compound & space group & case & method & remark & result \\
\hline
B at the Σ5 (001) twist grain boundary in fcc Rh & - & interstitial, 1.38 solute atoms per nm² & DFT (r2SCAN) & the solute changed the boundary's structure & nearest-neighbor B-Rh distance (shortest) 2.16 Å; B solute Bader net charge 0.08 e; increase in normal expansion over the pure, solute-free grain boundary 0.05 Å \\
O(2×1)/Mo(110) with threefold-hollow adsorption at θ_O = 0.5 & - & Hf atom (in Cl3Hf; bonded to 3 Cl, and to 2 O of the surface) of reacted HfCl4 (split into Cl3Hf (on Mo and O) and Cl (on Mo)), adsorption density 0.89 nm⁻² & r2SCAN ΔSCF on r2SCAN+rVV10 geometries & not checked against measurements; other products may be lower; less sure for a transition metal in a compound & ΔE$_B$(Hf 4f7/2) relative to Hf bound to 4 Cl in HfCl$_4$(g), with the adsorbate-free work function φ added to the Fermi-referenced E$_B$ -2.70 eV; initial-state Hf 4f7/2 binding energy shift (vs. Hf bound to 4 Cl in gaseous HfCl$_4$, work function of the adsorbate-free surface added) -0.07 eV; core-hole relaxation component of the hafnium 4f7/2 binding energy shift relative to Hf bonded to 4 Cl in an isolated HfCl$_4$ molecule, vacuum-aligned by adding the work function of the adsorbate-free slab -2.63 eV \\
solid In(C5H10NOS)3 (C5H10NOS has SMILES CCN(CC)C(=O)[S-]) & - & molecular crystal, space group P-1, 2 formula units per primitive cell & rev-vdW-DF2 & - & mean r(In–O) 2.321 Å; mean r(In–S) 2.546 Å; nearest O–H distance between neighboring molecules 2.26 Å; nearest S–H distance between neighboring molecules 2.71 Å; nearest C–H distance between neighboring molecules 2.72 Å \\
a-InGaZnO (In:Ga:Zn = 1:3:2) & - & O atom (bonded to 1 In, 2 Ga and 1 Zn; to 2 In and 2 Ga without the defect; 3.39 Å from the defect) at an O vacancy (charge +2; the missing O was bonded to 1 In, 1 Ga and 1 Zn; nearest metals Zn at 2.4 Å, In at 2.5 Å, Ga at 2.8 Å, Zn at 3.1 Å and Zn at 3.3 Å) & DFT (r2SCAN) & not checked against measurements; a learned potential made the glass; without the cell's charged background, about 0.2 eV higher per unit of positive charge; with the core hole its sign may differ & O 1s BE shift (initial state only) vs. mean O BE of the defect-free film 0.60 eV; initial-state contribution to the O 1s binding energy shift, referenced to the same atom with no defect present 0.18 eV \\
single gas-phase pair of neutral Br and Ba atoms & - & lowest electronic state found, head-on collision, vs. center-of-mass energy & scalar-relativistic Hartree-Fock & not checked against measurements & minimum internuclear distance at a collision energy of 1 eV 2.175 Å; minimum internuclear distance at a collision energy of 3 eV 2.081 Å; minimum internuclear distance at a collision energy of 10 eV 1.877 Å; minimum internuclear distance at a collision energy of 30 eV 1.602 Å; minimum internuclear distance at a collision energy of 100 eV 1.257 Å; minimum internuclear distance at a collision energy of 300 eV 0.956 Å \\
adsorbed Si$_2$H$_6$ on TMS-capped α-cristobalite SiO$_2$(101), 2.4 O-TMS/nm² and 2.4 OH/nm² & - & molecular adsorption, coverage 0.61 nm⁻² & RPBE-D3//r2SCAN+rVV10 & not checked against measurements; one of several forms of this termination & E$_{slab}$+ads − E$_{slab}$ − E$_{ads}$,free -0.32 eV \\
low-density non-crystalline InGaZnO$_4$ (mass density 5.24 g/cm³) & - & O atom (bonded to 2 In, 1 Ga and 1 Zn at 1.93 to 2.22 Å), quenched sample no. 5, free of defects & HSE06 on r2SCAN geometries & such values missed their lab check; a learned potential made the glass & ¹⁷O quadrupole coupling C_Q (eQV_zz/h) 3.07 MHz \\
gas-phase dissociative electron attachment e⁻ + Hf(NMe2)(OMe) → Hf(OMe) + NMe2⁻ & - & - & PBE0-D3(BJ)//ωB97X-D3(BJ) & not checked against measurements & thermochemical threshold at 0 K 3.36 eV \\
polar Pca2₁ phase of ZrO$_2$ with 6.25 cat.% Y and compensating vacancies on 1.56% of O sites & - & (111) epitaxial film, +1% biaxial strain, alloy modeled by one Zr$_{30}$Y$_2$O$_{63}$ SQS, polarization reversal of 32 formula units along the lowest path found without constraints & DFT (LDA) & not checked against measurements & ΔE$_{sw}$ (switching barrier) 19.7 meV per formula unit \\
SiH$_3$-covered Si-terminated Mo$_3$Si(110) & - & in-plane cell area 1.35 nm² & rev-vdW-DF2 & - & eΦ at an adsorbate coverage of 0.7 per nm² 4.53 eV; average net Bader charge on each adsorbate at 0.7 nm^-2 -0.31 e; eΦ at an adsorbate coverage of 3.0 per nm² 4.28 eV; average net Bader charge on each adsorbate at 3.0 nm^-2 -0.31 e; eΦ at an adsorbate coverage of 3.7 per nm² 4.06 eV; average net Bader charge on each adsorbate at 3.7 nm^-2 -0.31 e \\
monoclinic As$_2$Se$_3$ & P2$_1$/c & Na at the As position (Na$_{\mathrm{As}}$), Wyckoff position 4e, coordinated by 3 Se at 2.42 Å on average & r2SCAN+rVV10 with HSE06 band edges & - & ZPL position for hole capture by a center of charge -2 1.01 eV; relaxation energy E$_{rel}$ (hole capture, initial charge -2) 0.18 eV; average phonon energy ⟨ħω⟩ for hole trapping at a defect of charge -2 17 meV; lower bound to the Huang-Rhys S factor for hole capture at a centre in charge state -2 10.6; classical hole capture barrier from the configuration coordinate diagram (initial charge -2) 0.93 eV; full width at half maximum of the emission band at 300 K for hole capture at charge -2 0.23 eV \\
wurtzite Ga$_{0.75}$Sc$_{0.25}$N containing 16.7 at.% lanthanum relative to total cations & - & σ = 0, Ga$_{28}$Sc$_{12}$La$_8$N$_{48}$ SQS (one configuration), lowest path found for P reversal of 48 f.u., no constraint on the path & r2SCAN+rVV10 & not checked against measurements & ΔE$_{sw}$ (switching barrier) 37.1 meV per formula unit \\
RuAl & Pm-3m & in tension along [110], other stresses relaxed & DFT (r2SCAN) & run without spin, though a magnetic state lies lower at the highest stress; past the first instability in r2SCAN & lateral strain ε$_{lat}$ normal to the plane containing the load axis and [001] at 17.5% longitudinal tensile strain -2.6 %; lateral strain ε$_{lat}$ normal to the plane containing the load axis and [001] at 20% longitudinal tensile strain -2.9 %; lateral strain ε$_{lat}$ normal to the plane containing the load axis and [001] at 22.5% longitudinal tensile strain -3.2 %; lateral strain ε$_{lat}$ normal to the plane containing the load axis and [001] at 25% longitudinal tensile strain -3.5 %; lateral strain ε$_{lat}$ normal to the plane containing the load axis and [001] at 27.5% longitudinal tensile strain -3.7 %; lateral strain ε$_{lat}$ normal to the plane containing the load axis and [001] at 30% longitudinal tensile strain -3.9 % \\
monoclinic HfO$_2$ & P2$_1$/c & As at the Hf position (As$_{\mathrm{Hf}}$), total magnetization (μB): 1 for q = -4, 0 for q = -5 & DD-r2SCAN & it has rearranged away from the named sites; one charge is never the lowest (negative U); the host also self-traps holes; such values missed their lab check & full width at half maximum of the emission band at 0 K for hole capture at charge -5 0.45 eV \\
formation of Al(N(CH$_3$)$_2$)* and Cl* from Al(N(CH$_3$)$_2$)Cl* on the IrAl(110) surface terminated by aluminum and iridium & - & - & harmonic transition-state theory on r2SCAN+rVV10//rev-vdW-DF2 & the same calculation in rev-vdW-DF2 missed its lab check on barriers & log₁₀ of the forward rate constant k$_f$ (s⁻¹) at 200 °C 4.9; log₁₀ of the forward rate constant k$_f$ (s⁻¹) at 300 °C 6.5; log₁₀ of the forward rate constant k$_f$ (s⁻¹) at 400 °C 7.6; log10 of the reverse reaction rate per site in s⁻¹ at unit coverages and 300 °C 10.7 \\
gas-phase reaction Bi(OEt)3 → Bi(OH)(OEt)2 + C2H4 & - & - & ωB97M-V//PBE0-D3(BJ) & not checked against measurements & enthalpy of reaction at 298 K 54.1 kJ mol⁻¹; Gibbs free energy change of the reaction at 298 K and 1 bar 7 kJ mol⁻¹; Gibbs free energy change of the reaction at 500 K and 1 bar -28 kJ mol⁻¹; Gibbs free energy change of the reaction at 700 K and 1 bar -62 kJ mol⁻¹ \\